r²SCAN gives Sc7Ir2Se2 (Imm2) a position of the reflectivity dip of 440 nm and a dip reflectivity R_dip of 34 %.